Ti2SiGe3 (Pm) / r2SCAN / bulk modulus: 120 GPa
HfZr2CN2 (I4/mmm), (100) surface, 9.7 Å film / r2SCAN / mean distance to the nearest neighbour: 2.209 Å / distance between the film's outermost nuclei: 8.059 Å / shortest distance between two atoms: 2.130 Å
In₃PtIr₂Mg₃ (P-62m), (10-10) surface plane, slab thickness = 19.7 Å / vdW-DF-C09 / work function: 3.9 eV
tetragonal tungsten trioxide (P4/ncc), Cd substitutional on W (Cd_W), 1 out of 8 / PBEsol (remark: doubtful: the moment doesn't fit the electron count, so bands are partly filled on this k-mesh) / net spin moment of the cell: 0.886 μB / largest spin moment on one atom: 0.938 μB
SnTiS₂Se₂ (P-3m1), neutral S antisite on the Sn site (S_Sn), periodic cell with 54 atoms / HSE06+D3(BJ) / theoretical widest gap near the Fermi level: 0.715 eV / theoretical gap between filled and empty levels: 0.715 eV
Au2Ga2Sn (P63/mmc) / PET-MAD-S 1.6 (machine-learned potential) (remark: without LO-TO splitting) / highest zone-center phonon: 168 cm⁻¹
NaCl-type scandium monosulfide, Cu substitutional on Sc (Cu_Sc), 1 out of 16 / r2SCAN / density of states within about 0.4 eV of the Fermi level: 0.491 states/eV per atom
Tl2Cu2GeTe4 (Fmm2) / r2SCAN / volume: 28 Å³ per atom
Rh₈ZrSb₂ (Immm) / PET-OMAD-S (machine-learned potential) / formation energy: -0.4 eV per atom
Sn3Ge8Si (Pmm2), P substituting for Sn (next to 2 Si and 2 Sn), 1 in 12 / HSE06 / theoretical gap between filled and empty levels: 0.000 eV
Bi₄Mg₂SrBa (I4mm), Sb substitutional on Bi (Sb_Bi) (site 2 of 3), 1 out of 20 / HSE06 (remark: doubtful: the k-points may have missed a band edge, or a crossing of bands) / theoretical widest gap near the Fermi level: 0.217 eV / theoretical gap between filled and empty levels: 0.217 eV
Sc₄PS₄ (I4/m), (110) surface plane, slab thickness = 11.5 Å / HSE06 / work function: 3.5 eV
Mo₅VTi₂ (I4/mmm), Nb substitutional on vanadium (Nb_V), 1 out of 4 / HSE06 / substitution energy: -0.1 eV
PdIr₂Si₂ (P4/mbm), (100) surface plane, slab thickness = 7.0 Å / r2SCAN+SOC / work function: 5.0 eV
Ti₆N₂O (P-31m) / PBEsol / density of states within about 0.4 eV of the Fermi level: 0.755 states/eV per atom
Pt5SnP (P4/mmm), neutral Pt vacancy (11-fold site), 28-atom cell / r2SCAN / density of states within about 0.4 eV of the Fermi level: 0.349 states/eV per atom